First-principles data

## bare Mo(110), Cl atom (bonded to 3 Mo of the surface) of the adsorbed product of the step MoOCl4 → MoOCl3* + Cl*, coverage 0.89 per nm²
r2SCAN ΔSCF on r2SCAN+rVV10 geometries results
remark: not checked against measurements; the product may have lower forms
core-level Cl 2p3/2 binding-energy shift (relative to Cl bonded to Mo in gaseous MoOCl4, after adding the adsorbate-free surface's work function): -1.77 eV
initial-state part of the Cl 2p3/2 shift (relative to Cl bonded to Mo in gaseous MoOCl4, after adding the adsorbate-free surface's work function): 0.65 eV
final-state (screening) part of the Cl 2p3/2 shift (relative to Cl bonded to Mo in gaseous MoOCl4, after adding the adsorbate-free surface's work function): -2.42 eV

## hydroxylated m-HfO2(-111) slab with 2.3 singly coordinated and 2.3 bridge-bonded OH groups per nm² of surface, Cl atom (in C3H7Cl2Si; bonded to Si, and to Hf of the surface) of reacted Si(nPr)Cl3 (split into C3H7Cl2Si (on Hf and O) and Cl (on Hf)), adsorption density 0.76 nm⁻²
r2SCAN ΔSCF on r2SCAN+rVV10 geometries results
remark: not checked against measurements; other products may be lower
core-level Cl 2p3/2 binding-energy shift (relative to Cl bonded to Si in gaseous Si(nPr)Cl3): -1.11 eV
initial-state part of the Cl 2p3/2 shift (relative to Cl bonded to Si in gaseous Si(nPr)Cl3): 0.19 eV
final-state (screening) part of the Cl 2p3/2 shift (relative to Cl bonded to Si in gaseous Si(nPr)Cl3): -1.30 eV

## Si-terminated bare CoSi2(111) surface (outermost trilayer Si-Co-Si), Cl atom (bonded to Si of the surface) of reacted ClF3 (split into Cl (on Si) and 3 × F (on Si)), adsorption density 0.91 nm⁻²
r2SCAN ΔSCF on r2SCAN+rVV10 geometries results
remark: not checked against measurements; other products may be lower
core-level Cl 2p3/2 binding-energy shift (relative to Cl bonded to 3 F in gaseous ClF3, after adding the adsorbate-free surface's work function): -8.91 eV
initial-state part of the Cl 2p3/2 shift (relative to Cl bonded to 3 F in gaseous ClF3, after adding the adsorbate-free surface's work function): -5.81 eV
final-state (screening) part of the Cl 2p3/2 shift (relative to Cl bonded to 3 F in gaseous ClF3, after adding the adsorbate-free surface's work function): -3.10 eV

## clean α-Al2O3(0001), Cl atom (bonded to B) of intact adsorbed BCl3, adsorption density 0.73 nm⁻²
PBEsol ΔSCF on r2SCAN+rVV10 geometries results
remark: not checked against measurements; at best metastable, as a reacted form is lower; a bond of the surface opens
core-level Cl 2p3/2 binding-energy shift (relative to Cl bonded to B in gaseous BCl3): -1.83 eV

## clean RuAl(110), Cl atom (in Cl3MoO; bonded to Mo) of reacted MoOCl4 (split into Cl3MoO (on Al and Ru) and Cl (on Al and Ru)), adsorption density 1.00 nm⁻²
PBEsol ΔSCF on r2SCAN+rVV10 geometries results
remark: not checked against measurements; other products may be lower
core-level Cl 2p3/2 binding-energy shift (relative to Cl bonded to Mo in gaseous MoOCl4, after adding the adsorbate-free surface's work function): -2.93 eV

## bare W(110) surface, Cl atom (bonded to 3 W of the surface; one of 2 alike) of reacted Cl2 (split into 2 × Cl (on W)), adsorption density 0.88 nm⁻²
r2SCAN ΔSCF on r2SCAN+rVV10 geometries results
remark: not checked against measurements; other products may be lower
core-level Cl 2p3/2 binding-energy shift (relative to Cl bonded to Cl in gaseous Cl2, after adding the adsorbate-free surface's work function): -3.38 eV
initial-state part of the Cl 2p3/2 shift (relative to Cl bonded to Cl in gaseous Cl2, after adding the adsorbate-free surface's work function): 0.37 eV
final-state (screening) part of the Cl 2p3/2 shift (relative to Cl bonded to Cl in gaseous Cl2, after adding the adsorbate-free surface's work function): -3.75 eV

## bare NiSi (010) substrate (Pnma axes, b < a, c), Cl atom (bonded to Si of the surface) of reacted PCl3 (split into Cl2P (on Ni and Si) and Cl (on Si)), adsorption density 0.89 nm⁻²
RPBE ΔSCF on r2SCAN+rVV10 geometries results
remark: not checked against measurements; the thin slab distorts; the surface is metastable, as it has a lower form; other products may be lower
core-level Cl 2p3/2 binding-energy shift (relative to Cl bonded to P in gaseous PCl3, after adding the adsorbate-free surface's work function): -3.11 eV

## (101) face of alpha-cristobalite SiO2 carrying 4.9 hydroxyls per square nanometre as single silanols, Cl atom (in Cl3GeH2HfO3; bonded to Hf; accepting an H bond from O; one of 3 alike) of the adsorbed product of the step Ge-O-H* + HfCl4 → Ge-O-HfCl3* + HCl (earlier: GeCl4 binds at O-H and loses Cl as HCl, then H2O replaces the grafted group's Cl with OH, releasing HCl (three times)), adsorption density 0.61 nm⁻²
HSE06 ΔSCF on r2SCAN+rVV10 geometries results
remark: not checked against measurements; the product may have lower forms
core-level Cl 2p3/2 binding-energy shift (relative to Cl bonded to Hf in gaseous HfCl4): -1.58 eV

## bare amorphous InGaZnO4, Cl atom (bonded to Ga of the surface) of reacted BCl3 (split into BCl2 (on O and Zn) and Cl (on Ga)), coverage 0.86 per nm²
HSE06 ΔSCF on r2SCAN+rVV10 geometries results
remark: not checked against measurements; one small patch, and a learned potential made the glass; other products may be lower
core-level Cl 2p3/2 binding-energy shift (relative to Cl bonded to B in gaseous BCl3): -2.10 eV

## bixbyite-phase Y2O3(111) after hydroxylation, with 3.1 OH/nm² in bridging positions, Cl atom (in Cl3Hf; bonded to Hf, and to Y of the surface; accepting an H bond from O) of the adsorbed product of the step O-H* + HfCl4 → O-HfCl3* + HCl, adsorption density 0.52 nm⁻²
HSE06 ΔSCF on r2SCAN+rVV10 geometries results
remark: not checked against measurements; the product may have lower forms
core-level Cl 2p3/2 binding-energy shift (relative to Cl bonded to Hf in gaseous HfCl4): -4.00 eV

## bare Rh(111) surface, Cl atom (bonded to Hf, and to Rh of the surface; one of 3 alike) of intact adsorbed HfCl4, adsorption density 1.01 nm⁻²
r2SCAN ΔSCF on r2SCAN+rVV10 geometries results
remark: not checked against measurements
core-level Cl 2p3/2 binding-energy shift (relative to Cl bonded to Hf in gaseous HfCl4, after adding the adsorbate-free surface's work function): -2.63 eV
initial-state part of the Cl 2p3/2 shift (relative to Cl bonded to Hf in gaseous HfCl4, after adding the adsorbate-free surface's work function): 0.06 eV
final-state (screening) part of the Cl 2p3/2 shift (relative to Cl bonded to Hf in gaseous HfCl4, after adding the adsorbate-free surface's work function): -2.69 eV

## bare Co(0001), Cl atom (bonded to 3 Co of the surface) of reacted MoO2Cl2 (split into ClMoO2 (on Co) and Cl (on Co)), coverage 1.19 per nm²
RPBE ΔSCF on r2SCAN+rVV10 geometries results
remark: not checked against measurements; other products may be lower
core-level Cl 2p3/2 binding-energy shift (relative to Cl bonded to Mo in gaseous MoO2Cl2, after adding the adsorbate-free surface's work function): -3.01 eV